DFT results

| Compound | Space group | Case | Method | Remark | Result |
|---|---|---|---|---|---|
| BiPd6Te2 | I4mm | - | r²SCAN | - | average volume per atom 19.7 A^3/atom |
| ScTiRu6B | P4/nmm | - | GGA-PBEsol | - | power reflection coefficient at 589 nm 60.19 %; optical constant k at λ = 589 nm 3.897; n at 193 nm 1.083; optical constant k at λ = 193 nm 2.235 |
| Co6Cu | C2/m | - | r²SCAN | - | a-axis lattice constant 8.267 Å; b-axis length 2.487 Å; length of lattice vector c 7.466 Å; D_calc 9.073 g/cm3; mean nearest-neighbour distance 2.466 Å; conventional unit cell angle β 95.76 deg |
| Al3Ru3TaTi | Pmm2 | - | HSE | doubtful: it includes the strain energy of another functional's geometry | ΔE_f -0.55 eV/atom |
| Ga2La3RuZn3 | P-62m | - | SOGGA | - | ΔE_f -0.38 eV/atom |
| PbZn3Se3Te | Pmm2 | - | HSE | - | ΔE_f -0.64 eV/atom |
| Au4Ti | Pnma | - | HSE | - | ΔE_f -0.27 eV/atom |
| Al4GeRu6Si | C2/m | under uniaxial strain of -1% in the [100] direction | r²SCAN | - | longest Si bond length in the first coordination shell 2.559 Å; avg. transverse strain ε_T 0.272 % |